According to r²SCAN, a Zn atom (neighbours O at 1.94, 1.99 and 2.02 Å; H at 1.58 Å; nearest metal In at 2.95 Å; 1.58 Å from the defect) at an O vacancy holding one H (charge 0; as H on metal; the missing O was bonded to 2 In and 2 Zn; nearest metals In at 1.7 Å, In at 2.1 Å, Zn at 2.5 Å, Zn at 2.7 Å and Zn at 2.9 Å) in non-crystalline In–Ga–Zn oxide with [In]:[Ga]:[Zn] = 5:1:6 (remark: not checked against measurements; a learned potential made the glass; it may ionize in a larger cell; the isotropic part lacks core polarization; this form is never the stable one in HSE06) has a ⁶⁷Zn Fermi contact coupling constant of 67.9 MHz, a ⁶⁷Zn hyperfine tensor eigenvalue closest to zero of 65.0 MHz, an intermediate-magnitude principal value of the ⁶⁷Zn hyperfine tensor of 65.2 MHz and a principal value of A(⁶⁷Zn) with the largest magnitude of 73.7 MHz.